We ran r2SCAN on PbCuPr [P63/mmc] and found that its ρλ product along the least favorable axis is 64.8 ×10⁻¹⁶ Ω m².

We ran r2SCAN on Al3ScN4 [Cm] and found that its electron effective mass m* is 0.34 m0.

When K2Ni(C4O2S2)2·2H2O [P21/c] is calculated with r²SCAN+rVV10 shifted to the HSE06 gap, the theoretical onset energy in excess of the band gap E_g is 0.13 eV, the photon energy at which the direct absorption coefficient reaches 10 μm⁻¹ is 3.47 eV, the 589 nm absorption coefficient due to k-conserving transitions is 0.00 per μm and the ideal solar cell efficiency for a 0.5 μm thick absorber with direct absorption only is 3.7 %.

We ran r2SCAN on Al4Zn4Sr3 [I-43m] and found that its ΔE_f is -0.24 eV/atom.

When C11H13BrN2O2 [P21] is calculated with r²SCAN+rVV10, the mean atoms-in-molecules (AIM) basin volume for C is 9.5 Å^3, the mean atoms-in-molecules (AIM) basin volume for H is 4.9 Å^3, the mean atoms-in-molecules (AIM) basin volume for O is 18.1 Å^3, the mean atoms-in-molecules (AIM) basin volume for N is 13.2 Å^3 and the mean atoms-in-molecules (AIM) basin volume for Br is 43.2 Å^3.

We ran r²SCAN+rVV10 on NaK4I5 [R-3m] and found that its hydrostatic pressure coefficient of the energy gap is 191 meV/GPa, its theoretical volume deformation potential of the band gap a_V is -2.84 eV, its theoretical logarithmic volume derivative of the minimum direct bandgap is -2.84 eV and its bulk modulus −V(∂P/∂V) is 14.8 GPa.

When Co2Y3Ge7 [Cmmm] is calculated with r2SCAN, the mean atoms-in-molecules (AIM) basin volume for Y is 15.3 Å^3, the mean atoms-in-molecules (AIM) basin volume for Co is 14.1 Å^3 and the mean atoms-in-molecules (AIM) basin volume for Ge is 20.5 Å^3.

When Nb2Ti4C3S3 [C2/c] is calculated with r2SCAN, the bulk modulus B_0 is 193 GPa.

When ErNi4Au [F-43m] is calculated with r2SCAN, the net non-4f magnetic moment is 1.34 μB per formula unit, the non-4f contribution to the magnetisation is 0.19 T and the percent spin polarization at the Fermi level excluding 4f moments is -69.

We ran r²SCAN+rVV10 on C13H16O2 [P21] and found that its hole effective mass at 2 degrees from the crystallographic c direction is 4.0 m0, its b-axis hole effective mass is 5.1 m0 and its hole effective mass at 2° from the normal to the bc plane is 38 m0.

When VTa3Se8 [R-3m] is calculated with r²SCAN+rVV10, the theoretical band gap is 0.00 eV.

We ran r2SCAN on Y3CaS4 [I4/mmm] and found that its imaginary part of the interband dielectric function at 0.5 eV is 65, its imaginary part of the interband dielectric function at 0.75 eV is 23, its imaginary part of the interband dielectric function at 1 eV is 6.1, its imaginary part of the interband dielectric function at 1.25 eV is 2.6, its imaginary part of the interband dielectric function at 1.5 eV is 1.4 and its imaginary part of the interband dielectric function at 2 eV is 0.85.

When Mo2YGe2C [P4/mmm] is calculated with r2SCAN (remark: metallic, and in good metals electrons carry most of the heat), the B/G is 2.22, the longitudinal elastic wave velocity (v_l) is 6.10 km s⁻¹, the transverse sound velocity is 3.24 km s⁻¹, the average sound velocity is 3.62 km s⁻¹, the θ_D is 425 K and the κ_L,min is 1.1 W/mK.

We ran r²SCAN+U on NiCd2Rb3F9 [P-3m1] and found that its average volume per atom is 15.8 A^3/atom.

We ran r²SCAN+rVV10 on PbSe2 (lead diselenide) [I4/mcm] and found that its B/G is 2.42, its longitudinal elastic wave velocity (v_l) is 3.33 km s⁻¹, its transverse sound velocity is 1.72 km s⁻¹, its average sound velocity is 1.93 km s⁻¹, its θ_D is 192 K and its κ_L,min is 0.42 W/mK.

When ErCmS3 [Cmcm] is calculated with r2SCAN (remark: 4f levels left out), the energy above the hull (EAH) is 5 meV atom⁻¹, the crystallographic density D_x is 7.37 g/cc and the net non-4f magnetic moment is 0.00 μB per formula unit.

We ran r2SCAN on Cu2Pd8Ge [C2/m] and found that its theoretical band gap is 0.00 eV.

When Pt7Ni2LaCa2 [R-3m] is calculated with r2SCAN, the principal component of the electric field gradient at the calcium site is 0.16 ×10²¹ V/m², the η_Q(Ca) is 0.00, the Ca NQCC (absolute value) is 0.160 MHz, the frequency of the uppermost Ca NQR line is 0.034 MHz, the principal component of the electric field gradient at the lanthanum site is 8.60 ×10²¹ V/m² and the η_Q(La) is 0.00.

We ran r2SCAN on W8Cr [I4/mmm] and found that its average volume per atom is 15.5 A^3/atom.

We ran r²SCAN+rVV10 on CaSr2Br6 [P42/mnm] and found that its n(Br 4p) per atom summed over filled states is 5.8 and its band center ε_4p − E_VBM of occupied Br states is -1.17 eV.

We ran r²SCAN+rVV10 shifted to the HSE06 gap on Cs2TcOBr5 [I4mm] and found that its theoretical onset energy in excess of the band gap E_g is 0.58 eV, its photon energy at which the direct absorption coefficient reaches 10 μm⁻¹ is 2.91 eV, its 589 nm absorption coefficient due to k-conserving transitions is 0.00 per μm and its ideal solar cell efficiency for a 0.5 μm thick absorber with direct absorption only is 11.1 %.

We ran HSE06 on Na2TaNbTe4 [P-6m2] and found that its theoretical minimum direct band gap is 1.00 eV, its theoretical electronic band gap E_g with SOC included is 0.49 eV and its theoretical lowest direct bandgap including spin-orbit interaction is 0.72 eV.

When ZnPt6Nb [P4/mmm] is calculated with r2SCAN, the DOS at the Fermi level is 0.50 per eV per atom.

We ran r²SCAN+rVV10 on Al4SrTe7 [Pmn21] and found that its average Sr Bader charge is 1.56 e, its average Al Bader charge is 1.99 e and its average Te Bader charge is -1.36 e.